Simulation summary

Cs₂PoBrCl₅ (I4mm)
functional: HSE06
calculated band gap: 3.89 eV

HgZn<sub>5</sub>Se<sub>2</sub>Te<sub>4</sub> (P3m1, trigonal)
functional: rSCAN
calculated band gap: 0.76 eV

Mg<sub>3</sub>Cd<sub>2</sub>HgSe<sub>6</sub> (P3m1, trigonal)
functional: HSE06
calculated band gap: 1.49 eV

Na3Sr3AsSb2 (P-62m), at 1.5 GPa
functional: r2SCAN+SOC
calculated band gap: 1.47 eV

HfTaNbC<sub>3</sub> (P3m1, trigonal), -1.2% biaxial strain in the (11-20) plane
functional: HSE06
calculated band gap: 0.00 eV

B<sub>4</sub>PAsSb<sub>2</sub> (R3m, rhombohedral), -1% uniaxial strain along [11-20]
functional: mBJ
calculated band gap: 0.86 eV

low-temperature orthorhombic NaCN (Pmmn, orthorhombic)
functional: DD-PBE0
calculated band gap: 9.65 eV

FrK<sub>4</sub>Br<sub>5</sub> (Immm, orthorhombic), +3.6% uniaxial strain along [010], other dimensions held
functional: HSEsol
calculated band gap: 5.11 eV